Simulation summary

When the (010) surface of Sc2Co2Si in C2/c (10.0 Å film) is calculated with HSE06, the WF is 3.8 eV.